Computed values

r2SCAN run on Ag2InAlTe4 (space group I-4) (remark: signs depend on the cell's orientation) finished: d14 coefficient for second-harmonic generation = -93.9 pm/V, d31 coefficient for second-harmonic generation = -24.6 pm/V
r2SCAN run on NO3Br (space group P2_12_12_1) (remark: signs depend on the cell's orientation) finished: d14 coefficient for second-harmonic generation = 1.00 pm/V